DFT results

Compound & Symmetry & Case & Theory & Remark & Result \\
\hline
L12 FeAu3 & - & - & EAM (force field) & not the ground state & lowest zone-center optical phonon frequency (negative if imaginary) 89.14 cm⁻¹ \\
monoclinic ordered AgBr0.5I0.5 & C2/m, no. 12 & [010], [100] shear strain component = +2.4% & PBE & - & avg. NN distance rNN 2.885 Å; distance from iodine to the closest atom in its first coordination shell 2.909 Å; longest center-to-vertex distance in the I coordination polyhedron 3.162 Å \\
TaS2 & - & sheet, +1.6% biaxial strain in its plane & PBE & - & D(E) averaged from about 0.2 eV below to about 0.2 eV above EF 0.557 states/eV per atom; ΔE vs. the undeformed cell 6.018 meV per atom; mean normal membrane stress (tension positive) 1.729 N/m \\
InGaAlAs3 & P3m1 & - & LDA & - & heat of formation -0.3 eV per atom \\
CuSnO2 & - & sheet, +2% uniaxial strain along a shortest lattice vector & PBEsol & - & avg. NN distance rNN 1.997 Å; thickness t measured between outermost atomic centres 1.504 Å; distance from oxygen to the closest atom in its first coordination shell 1.905 Å; longest center-to-vertex distance in the O coordination polyhedron 1.951 Å \\
cubic ruthenium silicide (Ru3Si) & Fm-3m, no. 225 & - & r2SCAN & doubtful & mean atomic volume 14 A^3/atom \\
monoclinic rubidium strontium lead bromide (Rb2SrPbBr6) & P2_1/c, no. 14 & ε_[100] = -3.6%, uniaxial & LDA & - & me* 0.36 m0 \\
orthorhombic hafnium vanadium boride (HfVB2) & Pmc2_1, no. 26 & - & PBEsol & - & heat of formation -0.8 eV per atom \\
trigonal CdHgSTe & P3m1, no. 156 & - & vdW-DF-C09 & - & mean atomic volume 30 A^3/atom \\
rhombohedral indium gallium aluminum oxide (InGaAl2O6) & R3, no. 146 & - & PBEsol & doubtful & mh* (harmonic average over directions) 1.647 m0 \\
cubic erbium nickel zinc boride (Er3Ni2ZnB) & Fd-3m, no. 227 & - & PBE & - & heat of formation -0.2 eV per atom \\
orthorhombic niobium tungsten oxide (NbWO4) & Cmmm, no. 65 & (001) biaxial strain, ε = +1.2% & PBEsol & - & D(E) averaged from about 0.2 eV below to about 0.2 eV above EF 0.496 states/eV per atom; ΔE vs. the undeformed cell 5.354 meV per atom; ⟨σ∥⟩ (tension positive) 6.576 GPa \\